Mo3W4 in R3m, (11-20) surface, 11.1 Å slab by r²SCAN → work function 4.67 eV
ZrHf3O8 in Pm, F on the O site (F_O) (site 2 of 8), site fraction 1/16 by SevenNet-0 (machine-learned potential) → substitution energy 0.39 eV
Al2Co3Nb in P4/mmm, Cd on the Al site (Cd_Al), site fraction 1/8 by AM05 (remark: doubtful: it includes the strain energy of another functional's geometry) → substitution energy 2.68 eV
Sn2GeSi5 in P3m1, Sb substituting for Ge (site 2 of 2), 1 in 6 by HSE (remark: doubtful: it includes the strain energy of another functional's geometry) → substitution energy 0.78 eV
CoSr3C3N3 in P63/m, (0001) surface, 8.0 Å slab by N12-SX → computed band gap 0.71 eV
Ni7Pt3Fe4 in P4/mmm, Mn on the Ni site (Mn_Ni) (site 1 of 4), x_Mn = 14.3% by AM05 → density of states within about 0.4 eV of the Fermi level 1.137 states/eV per atom, spin polarisation near the Fermi level -23.92 %, net spin moment of the cell 16.6 μB, largest spin moment on one atom 2.708 μB
AuLaSTe in R-3m, nanosheet, thickness of 2 layers by HSE12s → ionization energy 5.26 eV
Al3CuY2 in Cm by vdW-DF3-opt1 (remark: doubtful: it includes the strain energy of another functional's geometry) → formation energy -0.50 eV/atom
AlHg2ZnSr2 in P-6m2 by GGA-PBEsol → density of states within about 0.4 eV of the Fermi level 0.594 states/eV per atom
InCdPSe, (11-20)-oriented film, ~8 Å thick, indexed on the ordered crystal's axes, outermost P replaced by Sb by HSE → computed smallest direct gap 1.986 eV
Au6AgSn in P-6m2, neutral Au vacancy (site 2 of 2), 24-atom cell, from the pure elements by vdW-DF2 (remark: doubtful: it includes the strain energy of another functional's geometry) → formation energy -0.66 eV
Hg2Zn3Se5 in Imm2, (100) surface, 6.2 Å film by HISS → electron affinity 3.88 eV